Computed values

crystal, case, method, remark, ionization potential [eV]
WMoSe4, "isolated sheet, +0.8% uniaxial strain along a shortest lattice vector", PBEsol, -, 5.26
ZrSe2, "isolated sheet, on the lattice of SnSe2", HSE06, -, 6.31
PtSe2, isolated sheet, r2SCAN, -, 5.95
CdO, sheet, SCAN, -, 4.67
BaBi2Te4, "isolated sheet, on the lattice of PbBi2Te4", HSE03, -, 5.90
Ge2SeTe, sheet, LDA+SOC, -, 4.49
Sc4Se3Te3, isolated sheet, revTPSS, -, 5.50
ZrSnS4, sheet, PBEsol, -, 6.51
WMoS4, "isolated sheet, +6% uniaxial strain in its plane, at right angles to a shortest lattice vector, other dimensions held", PBE, -, 5.69
PbSe, isolated sheet, HSE06, -, 4.66
HfTiS6, "isolated sheet, +1% biaxial strain in its plane", HSE06, doubtful, 6.35
Ge2SSe, "sheet, +1% biaxial strain in its plane", HSE06, -, 4.72